At the HISS level, interstitial H near the interface of nitrided SiO2 on 4H-SiC(11-20) (1.4 Å into the amorphous SiO2 from interface 1, bonded to 1 N at charge +1, bonded to 1 Si at charge -1) (remark: one site in one model; its depth differs with its charge; the same calculation in HSE06 missed its lab check) shows an ε(+1/-1) − E_VBM, 4H-SiC of 3.01 eV. At the HISS level, an extra carbon atom in an interstitial position near the Al2O3/SiC(0001) boundary (4H polytype) (3.6 Å into the 4H-SiC from interface 2, the C face, (000-1), of 4H-SiC against Al2O3, bonded to 1 C + 3 Si at charge +2, bonded to 1 C + 3 Si at charge -2) (remark: one site in one model; not converged with the cell's size; the same calculation in HSE06 missed its lab check) shows an ε(+2/0) − E_VBM, 4H-SiC of 1.34 eV and an ε(0/-1) − E_VBM, 4H-SiC of 2.19 eV.